Ti2CdI4 [C2/m] / SOGGA / lowest zone-center optical phonon frequency (negative if imaginary) 17.66 cm-1
BaSrGeS4 [P21/m] / MACE-MPA-0 (machine-learned potential) / lowest zone-center optical phonon frequency (negative if imaginary) -48.62 cm-1
KGeO₂H [Cmcm] / PBEsol / lowest zone-center optical phonon frequency (negative if imaginary) -69.19 cm-1
FeLi₄As₂ [Immm] / LDA / lowest zone-center optical phonon frequency (negative if imaginary) 85.08 cm-1
SrOsF6 [R-3m] / PBEsol / lowest zone-center optical phonon frequency (negative if imaginary) -45.10 cm-1
Hf₃Cu₂Si₄ [C2/m] / PET-OMat-S (machine-learned potential) / lowest zone-center optical phonon frequency (negative if imaginary) 44.57 cm-1
C₅H₉NO₃S [P1], at a pressure of 1.5 GPa / HSE06+D3(BJ) / lowest zone-center optical phonon frequency (negative if imaginary) 80.19 cm-1
Ni₇Fe₅ [C2/m] / MEAM (force field) / lowest zone-center optical phonon frequency (negative if imaginary) 127.0 cm-1